DFT results

the hafnium titanium silicide HfTi5Si4 (P4/m) was studied in PBEsol, where its calculated band gap equals 0.00 eV.